CeRhIn5 [P4/mmm, No. 123], gold dopant on a rhodium site, 1 in 4 by vdW-DF2 -> density of states N(E) averaged over approximately E_F ± 0.4 eV 1.002 states/eV per atom, degree of spin polarisation around E_F 39.12 %, total spin moment per cell 3.616 μB, largest local magnetic moment (spin contribution) 0.758 μB
Sr3MgP [Pm-3m, No. 221], arsenic dopant on a phosphorus site, 1 in 8 by PBEsol -> density of states N(E) averaged over approximately E_F ± 0.4 eV 0.907 states/eV per atom
TiHf5NbC7 [Cm, No. 8] by r²SCAN+D3(BJ) -> density of states N(E) averaged over approximately E_F ± 0.4 eV 0.183 states/eV per atom
Sc3SiS2 [C2/m], In substituting for Sc (site 1 of 2), 1 in 15 by r²SCAN+SOC -> density of states N(E) averaged over approximately E_F ± 0.4 eV 0.341 states/eV per atom
NiCuGa4 [Fmmm], Li substituting for Ni, 1 in 4 by PBEsol -> density of states N(E) averaged over approximately E_F ± 0.4 eV 0.397 states/eV per atom
Sc6MoAs2 [P-62m], Mn substituting for Sc (12-fold site), 1 in 18 by HSE06 -> density of states N(E) averaged over approximately E_F ± 0.4 eV 0.361 states/eV per atom, degree of spin polarisation around E_F -4.93 %, total spin moment per cell 4.587 μB, largest local magnetic moment (spin contribution) 4.347 μB
Ta2TiSi3C6 [P3m1], neutral Ti-on-Ta antisite (site 1 of 2), 36-atom cell by SG4 -> density of states N(E) averaged over approximately E_F ± 0.4 eV 0.306 states/eV per atom
Co4InSe8 [F-43m, No. 216] by PBEsol -> density of states N(E) averaged over approximately E_F ± 0.4 eV 0.618 states/eV per atom